Calculated properties

r2SCAN run on DyNiSn in Pnma finished: E_form = -0.7 eV/atom
r²SCAN+rVV10 run on Nb9Se in Cmcm finished: E_form = -0.1 eV/atom
r2SCAN run on MnVN2 in C2/m finished: E_form = -0.9 eV/atom
r2SCAN run on BaLaTi2O6 in P4/mmm finished: E_form = -3.5 eV/atom
r²SCAN+rVV10 run on RbAg4As2 in P6_3/mmc finished: E_form = -0.1 eV/atom
PBE run on Zr2SF in P63/mmc finished: E_form = -1.5 eV/atom
PBE run on Zr2Al4C5 in R-3m finished: E_form = -0.4 eV/atom
r²SCAN+rVV10 run on Bi4O5Te in C2/m finished: E_form = -1.1 eV/atom